Computed values

AsGa, Cr substitutional on Ga (CrGa), charge state 0, total spin 3/2, approximate point group C3v
functional: DD-PBE0 on HSE06 geometries
sum of As atomic spin populations: -0.48 electrons
sum of Cr atomic spin populations: 3.39 electrons
sum of Ga atomic spin populations: 0.09 electrons